Simulation summary

near-interfacial interstitial H in a stack of nitrided SiO2 on the polar faces of 4H-SiC, 4.9 Å into the 4H-SiC from interface 1, the Si face, (0001), of 4H-SiC against nitrided SiO2, bonded to 1 C + 1 Si at charge +1, bonded to 4 Si at charge -1 by TASK (remark: one site in one model; shallow levels aren't counted; its depth differs with its charge) => stable charge with the Fermi level at the VBM of 4H-SiC 1 e, stable charge with the Fermi level at the CBM of 4H-SiC -1 e